First-principles data

* Ta3NbC4 (Pm-3m): PET-OMAD-S (machine-learned potential) enthalpy of formation -0.68 eV/atom
* SrCu₂Se₂ (I4/mmm): PET-OMAD-S (machine-learned potential) enthalpy of formation -0.84 eV/atom
* MgZn3O4 (Pm-3m): DFT (PBEsol) enthalpy of formation -1.75 eV/atom
* MoNbSi (P3m1): MACE-MPA-0 (machine-learned potential) enthalpy of formation 0.06 eV/atom
* In4P3As (P-43m): MS2 enthalpy of formation -0.21 eV/atom
* WGeC₂ (P3m1): RPBE (remark: doubtful: it includes the strain energy of another functional's geometry) enthalpy of formation 0.57 eV/atom
* WSiC₂ (P-4m2): r2SCAN meta-GGA enthalpy of formation 0.24 eV/atom
* SrLa₃ (Pm-3m): r2SCAN meta-GGA (remark: doubtful: it includes the strain energy of another functional's geometry) enthalpy of formation 0.17 eV/atom
* PtCuAl₄ (I422): DFT (PBEsol) enthalpy of formation -0.46 eV/atom
* ordered Ta₀.₅Nb₀.₅Co₃ (P-6m2): DFT (PBE) enthalpy of formation -0.20 eV/atom
* InAlO₃ (R3m): DFT (PBEsol) enthalpy of formation -2.35 eV/atom
* LiO₃Br (R3m): MACE-MPA-0+D3(BJ) (machine-learned potential) enthalpy of formation -0.79 eV/atom [measured: LiO3Br (phase not stated): formation enthalpy = -356.4 kJ/mol, or -0.7388 eV/atom (single crystal, 298 K)]